GLLB-SC predicts that rutile HfO2 (+1% uniaxial strain along [110]) has a harmonic mean of the directional hole effective masses of 2.148 m_0.
PBE+D3(BJ) gives CdZnCl2Br2 (space group Cm) (+3% biaxial strain in the (100) plane) a harmonic mean of the directional hole effective masses of 1.482 m_0, an E_strained − E_unstrained of 9.469 meV/atom and an average in-plane stress (tensile positive) of 2.066 GPa.